{"compound": "oxygen interstitial (O_i) in the vicinity of the monolayer MoS2/a-HfO2 interface", "system": "0.4 Å into the monolayer MoS2 from interface 1, bonded to 3 Hf at charge +1, bonded to 3 Hf at charge -2", "method": "r²SCAN+rVV10", "remark": "one site in one model; shallow levels aren't counted; includes a wider rearrangement of the stack; the defect moves or rebonds away from this site; its depth differs with its charge", "thermodynamically stable charge state for a Fermi energy at the VBM of single-layer MoS2 [e]": 0.00, "most stable charge state for EF at the CBM of single-layer MoS2 [e]": -2}